{"formula": "(01-15) rhombohedral Bi2AsS surface", "sg": "R-3m", "xc": "r2SCAN+rVV10", "WF [eV]": 4.37}